At the DFT-r2SCAN level, monoclinic Zr$_{2}$Mo$_{2}$C$_{3}$ in C2/m shows a ⟨q$_{Bader}$⟩(Zr) of 1.83 e, a ⟨q$_{Bader}$⟩(Mo) of 0.85 e and a ⟨q$_{Bader}$⟩(C) of -1.78 e.
According to DFT-r2SCAN, monoclinic Sr$_{2}$Fe$_{2}$Ge$_{2}$C in C2/m has a ⟨q$_{Bader}$⟩(Sr) of 1.39 e, a ⟨q$_{Bader}$⟩(Fe) of 0.21 e, a ⟨q$_{Bader}$⟩(Ge) of -0.94 e and a ⟨q$_{Bader}$⟩(C) of -1.31 e.
At the DFT-r2SCAN level, tetragonal Sc$_{5}$CS$_{4}$ in I4/m shows a ⟨q$_{Bader}$⟩(Sc) of 1.68 e, a ⟨q$_{Bader}$⟩(C) of -2.27 e and a ⟨q$_{Bader}$⟩(S) of -1.53 e.
At the DFT-r2SCAN level, monoclinic Pt$_{3}$Ag$_{2}$ in Cm shows a ⟨q$_{Bader}$⟩(Pt) of -0.15 e and a ⟨q$_{Bader}$⟩(Ag) of 0.22 e.
According to DFT-r2SCAN, tetragonal BaNi$_{2}$Zn$_{9}$ in I4$_{1}$/amd has a ⟨q$_{Bader}$⟩(Ba) of 1.16 e, a ⟨q$_{Bader}$⟩(Ni) of -0.46 e and a ⟨q$_{Bader}$⟩(Zn) of -0.03 e.
According to DFT-r2SCAN, orthorhombic Ni$_{4}$AlSi in Pmc2$_{1}$ has a ⟨q$_{Bader}$⟩(Ni) of -0.63 e, a ⟨q$_{Bader}$⟩(Al) of 2.03 e and a ⟨q$_{Bader}$⟩(Si) of 0.50 e.
At the DFT-r2SCAN level, Mg4ZnGa3 in P4/mmm shows a ⟨q$_{Bader}$⟩(Mg) of 1.55 e, a ⟨q$_{Bader}$⟩(Zn) of -1.34 e and a ⟨q$_{Bader}$⟩(Ga) of -1.62 e.
According to DFT-r2SCAN, rhombohedral MgIr$_{2}$In$_{4}$ in R$\bar{3}$m has a ⟨q$_{Bader}$⟩(Mg) of 1.46 e, a ⟨q$_{Bader}$⟩(Ir) of -1.68 e and a ⟨q$_{Bader}$⟩(In) of 0.48 e.